Simulation summary

C$_{2}$H$_{4}$K$_{2}$N$_{8}$O$_{2}$ in P2$_{1}$/c | r2SCAN+rVV10 shifted to the HSE06 gap | refractive index at 589 nm (at 13° from a) 1.56 | refractive index at 589 nm (at 15° from c) 1.76 | refractive index at 589 nm (along b) 1.78
jarandolite CaB$_{3}$O$_{4}$(OH)$_{3}$ | r2SCAN shifted to the HSE06 gap | refractive index at 589 nm (at 45° from c) 1.59 | refractive index at 589 nm (along b) 1.61 | refractive index at 589 nm (at 37° from a) 1.63